{"formula": "intermetallic IrAl", "sg": "Pm-3m", "case": "interstitial F diffusion, HF and H2 partial pressures of 1 bar each, dilute-solution approximation, compound formation neglected", "xc": "r2SCAN + harmonic transition-state theory", "remark": "not checked against measurements; the real crystal is probably full of vacancies, unlike this ideal one", "log10 permeability in atoms/(m·s) at 100 °C": -52.6, "log10 permeability in atoms/(m·s) at 400 °C": -21.2, "log10 permeability in atoms/(m·s) at 800 °C": -6.6}
{"formula": "Ba–Bi pair (neutral atoms, isolated)", "case": "lowest electronic state found, unrestricted calculation", "xc": "scalar-relativistic CCSD(T)", "remark": "unlike r2SCAN's", "net number of unpaired electrons at 0.7 Å": 3, "net number of unpaired electrons at 0.8 Å": 3}